First-principles data

| Crystal | Space group | System | Theory | Remark | Result |
|---|---|---|---|---|---|
| Ca₂TiIr₃ | P6₃/mmc | - | HSE06 hybrid DFT | - | density of states within about 0.4 eV of the Fermi level 0.504 states/eV per atom |
| potassium hexafluoroarsenate(V) | C2/m | (010) facet, 11.5 Å thin film | HISS | - | electron affinity 2.6 eV |
| Ba₂AuIn₃Al₄ | P-4m2 | neutral interstitial N, 30 atoms per supercell, pure elements as reference | GAM | doubtful: it includes the strain energy of another functional's geometry | formation energy 0.7 eV |
| Ba₄Ta₂O₉ | P6₃/m | substitutional Ag impurity at the Ta site, 1 out of 4 | r²SCAN+D3(BJ) | - | substitution energy 12.8 eV |